Pu3As2N2 (C2/m) / r2SCAN / total DOS at the Fermi energy calculated with SOC: 0.63 per eV per atom
Pd2NiSr2 (Immm) / r2SCAN / formation enthalpy: -0.4 eV atom⁻¹